At the rev-vdW-DF2 level, Ni4YSi6 (I-42m) shows a density of states N(E) averaged over approximately EF ± 0.4 eV of 0.407 states/eV per atom.
At the PET-OMat-S (machine-learned potential) level, CrScC2 (P4/nmm) shows a Voigt–Reuss–Hill shear modulus of 77.09 GPa, a polycrystalline Young's modulus (Hill) of 204.5 GPa, an elastic stiffness coefficient c11 of 259.3 GPa, an elastic stiffness coefficient c12 of 206.7 GPa, an elastic stiffness coefficient c13 of 87.53 GPa and an elastic stiffness coefficient c33 of 497.9 GPa.
According to r²SCAN, Nb2Mo5 (C2/m) (-3% biaxial strain in the (001) plane) has a mean atomic volume of 15.7 Å^3/atom.
At the rev-vdW-DF2 level, GaCuCl4 (P-1) shows a ρ of 3.181 g/cm3, a mean NN distance of 2.224 Å, a lattice parameter a of 6.073 Å, a unit-cell parameter b of 6.565 Å, a lattice parameter c of 7.206 Å and an average Cu-site bond length (2 nearest neighbors) of 2.309 Å.